Calculated properties

Crystal & Symmetry & Functional & Result \\
\hline
A15 Nb3Au & - & BEEF-vdW & spin contribution to the Nb magnetic moment 0.00 μB \\
C15 NbCo2 & Fd-3m & optB88-vdW & spin contribution to the Nb magnetic moment 0.00 μB; spin contribution to the Co magnetic moment 0.00 μB \\
niobium iron antimonide half-Heusler & - & r2SCAN+rVV10 & spin contribution to the Nb magnetic moment 0.00 μB; spin contribution to the Fe magnetic moment 0.00 μB \\
C15 NbCr2 & Fd-3m & HSE & spin contribution to the Nb magnetic moment 0.03 μB; spin contribution to the Cr magnetic moment 0.11 μB \\
NbMn2 Laves phase & - & vdW-DF-cx & spin contribution to the Nb magnetic moment 0.01 μB; spin contribution to the Mn magnetic moment 0.57 μB \\
A15 triniobium aluminide & - & PBE+D3 & spin contribution to the Nb magnetic moment 0.00 μB \\
C14 NbFe2 & - & vdW-DF-cx & spin contribution to the Nb magnetic moment 0.10 μB; spin contribution to the Fe magnetic moment 1.04 μB \\